First-principles data

PBEsol on rescaled r²SCAN geometries run on an extra H atom in amorphous Ti37Al27C36, in one cell, at the most stable site, with nearby atoms Ti 1.92, Ti 1.99, Ti 2.03, Ti 2.22 Å away, without zero-point energy (remark: not checked against measurements; a learned potential made the glass) finished: solution energy per atom at the most stable site relative to H2 gas = -0.36 eV
DFT (r2SCAN) run on an extra H atom in amorphous Ta50N32O18, in one cell, at the most stable site, with nearby atoms Ta 2.00, Ta 2.03, Ta 2.03 Å away, without zero-point energy (remark: not checked against measurements; a learned potential made the glass) finished: solution energy per atom at the most stable site relative to H2 gas = -0.72 eV
PBEsol on rescaled r²SCAN geometries run on excess nitrogen atom in a-Ta36Si14N50, averaged over supercells, no ZPE correction (remark: not checked against measurements; the glass itself settled at a site, which makes this unsure; a cell of the glass isn't fully settled; a learned potential made the glass) finished: solution energy per atom at the most stable site relative to N2 gas = -1.68 eV
DFT (r2SCAN) run on excess oxygen atom in a-Ti37Al27C36, in one cell, at the most stable site, with nearby atoms Al 1.78, Al 1.79, Ti 1.99 Å away, without zero-point energy (remark: not checked against measurements; a learned potential made the glass) finished: energy of solution per solute atom at the most favorable site with respect to gas-phase triplet O2 = -4.52 eV
RPBE on rescaled r²SCAN geometries run on an extra O atom in amorphous WSi2, mean over cells, without zero-point energy (remark: not checked against measurements; the glass itself settled at a site, which makes this unsure; a learned potential made the glass) finished: energy of solution per solute atom at the most favorable site with respect to gas-phase triplet O2 = -2.40 eV
RPBE on rescaled r²SCAN geometries run on excess chlorine atom in a-WN, in one cell, at the most stable site, with nearby atoms W 2.43, W 2.58, N 2.79 Å away, without zero-point energy (remark: not checked against measurements; a most stable site has a host atom moved to another place, and a lower one may have been missed; a learned potential made the glass) finished: solution energy per atom at the most stable site relative to Cl2 gas = -0.23 eV
RPBE on rescaled r²SCAN geometries run on excess carbon atom in a-WSi2, in one cell, at the most stable site, with nearby atoms Si 1.96, W 2.07, W 2.09, W 2.11, W 2.11 Å away, without zero-point energy (remark: not checked against measurements; a learned potential made the glass) finished: solution energy at the most stable site (per atom, from diamond) = 0.28 eV
DFT (r2SCAN) run on excess fluorine atom in a-Ti35Si22N43, in one cell, at the most stable site, with nearby atoms Ti 2.01, Ti 2.02, Si 2.32 Å away, without zero-point energy (remark: not checked against measurements; the glass itself settled at a site, which makes this unsure; a learned potential made the glass) finished: solution energy per atom at the most stable site relative to F2 gas = -4.22 eV
PBEsol on rescaled r²SCAN geometries run on an extra H atom in amorphous TiN, mean over cells, without zero-point energy (remark: not checked against measurements; a learned potential made the glass) finished: solution energy per atom at the most stable site relative to H2 gas = -0.76 eV
DFT (r2SCAN) run on excess fluorine atom in a-TiN, 1 cell, minimum-energy site, neighbor distances d(Ti) = 2.06, 2.12, 2.20 Å, excl. ZPE (remark: not checked against measurements; a learned potential made the glass) finished: solution energy per atom at the most stable site relative to F2 gas = -4.27 eV
PBEsol on rescaled r²SCAN geometries run on excess fluorine atom in a-W2N, in one cell, at the most stable site, with nearby atoms W 2.14, W 2.29, N 2.39, W 2.51, W 2.61, W 2.70 Å away, without zero-point energy (remark: not checked against measurements; a cell of the glass isn't fully settled; a most stable site has a host atom moved to another place, and a lower one may have been missed; a learned potential made the glass) finished: solution energy per atom at the most stable site relative to F2 gas = -2.72 eV
DFT (r2SCAN) run on an extra O atom in amorphous Ru72B28, in one cell, at the most stable site, with nearby atoms B 1.44, Ru 2.04, Ru 2.10, Ru 2.16, Ru 2.44 Å away, without zero-point energy (remark: not checked against measurements; a learned potential made the glass) finished: energy of solution per solute atom at the most favorable site with respect to gas-phase triplet O2 = -0.50 eV
RPBE on rescaled r²SCAN geometries run on excess oxygen atom in a-WN, not ZPE-corrected, lowest-energy site of one cell, surrounding W atoms at 1.99, 2.11, 2.17 and 2.18 Å (remark: not checked against measurements; a learned potential made the glass) finished: energy of solution per solute atom at the most favorable site with respect to gas-phase triplet O2 = -1.73 eV
PBEsol on rescaled r²SCAN geometries run on excess chlorine atom in a-Ti42Si8N50, averaged over supercells, no ZPE correction (remark: not checked against measurements; a most stable site has a host atom moved to another place, and a lower one may have been missed; the glass itself settled at a site, which makes this unsure; a site's energy may be too low, if the glass itself settled; a learned potential made the glass) finished: solution energy per atom at the most stable site relative to Cl2 gas = -1.92 eV
RPBE on rescaled r²SCAN geometries run on excess oxygen atom in a-Ta4N, in one cell, at the most stable site, with nearby atoms Ta 2.10, Ta 2.11, Ta 2.15, Ta 2.25, Ta 2.60 Å away, without zero-point energy (remark: not checked against measurements; a learned potential made the glass) finished: energy of solution per solute atom at the most favorable site with respect to gas-phase triplet O2 = -3.55 eV
PBEsol on rescaled r²SCAN geometries run on excess oxygen atom in a-Ti42Si8N50, not ZPE-corrected, lowest-energy site of one cell, surrounding Ti atoms at 1.97, 2.01, 2.14 and 2.20 Å (remark: not checked against measurements; a learned potential made the glass) finished: energy of solution per solute atom at the most favorable site with respect to gas-phase triplet O2 = -4.42 eV
PBEsol on rescaled r²SCAN geometries run on excess hydrogen atom in a-Ru50Ta50, not ZPE-corrected, lowest-energy site of one cell, surrounding Ta atoms at 1.96, 1.96, 1.98 and 1.98 Å (remark: the same calculation in r2SCAN missed its lab check on diffusion barriers; a learned potential made the glass) finished: solution energy per atom at the most stable site relative to H2 gas = -0.44 eV
RPBE on rescaled r²SCAN geometries run on excess nitrogen atom in a-Ti37Al27C36, averaged over supercells, no ZPE correction (remark: not checked against measurements; the glass itself settled at a site, which makes this unsure; a learned potential made the glass) finished: solution energy per atom at the most stable site relative to N2 gas = -1.58 eV
RPBE on rescaled r²SCAN geometries run on an extra B atom in amorphous MoN, mean over cells, without zero-point energy (remark: not checked against measurements; a learned potential made the glass) finished: solution energy at the most stable site (per atom, from α-rhombohedral B) = -0.59 eV
DFT (r2SCAN) run on excess hydrogen atom in a-Pd80Si20, in one cell, at the most stable site, with nearby atoms Pd 1.75, Pd 1.90, Pd 2.04, Pd 2.19, Pd 2.23 Å away, without zero-point energy (remark: this method missed its lab check on diffusion barriers; a learned potential made the glass) finished: solution energy per atom at the most stable site relative to H2 gas = -0.11 eV
PBEsol on rescaled r²SCAN geometries run on excess carbon atom in a-W2N, in one cell, at the most stable site, with nearby atoms W 2.04, W 2.10, W 2.21, W 2.30, W 2.30, W 2.37 Å away, without zero-point energy (remark: not checked against measurements; the glass itself settled at a site, which makes this unsure; a learned potential made the glass) finished: solution energy at the most stable site (per atom, from diamond) = -0.71 eV
DFT (r2SCAN) run on an extra O atom in amorphous TaC, in one cell, at the most stable site, with nearby atoms Ta 1.98, Ta 2.12, Ta 2.25 Å away, without zero-point energy (remark: not checked against measurements; the glass itself settled at a site, which makes this unsure; a most stable site has a host atom moved to another place, and a lower one may have been missed; a learned potential made the glass) finished: energy of solution per solute atom at the most favorable site with respect to gas-phase triplet O2 = -4.41 eV
RPBE on rescaled r²SCAN geometries run on excess nitrogen atom in a-Ti42Si8N50, in one cell, at the most stable site, with nearby atoms Si 1.72, Ti 2.09, Ti 2.12, Ti 2.27, Ti 2.60 Å away, without zero-point energy (remark: not checked against measurements; the glass itself settled at a site, which makes this unsure; a learned potential made the glass) finished: solution energy per atom at the most stable site relative to N2 gas = -1.63 eV
DFT (r2SCAN) run on excess carbon atom in a-Ta2N, in one cell, at the most stable site, with nearby atoms Ta 2.11, Ta 2.17, Ta 2.21, Ta 2.28, Ta 2.33, Ta 2.51 Å away, without zero-point energy (remark: not checked against measurements; a learned potential made the glass) finished: solution energy at the most stable site (per atom, from diamond) = -1.65 eV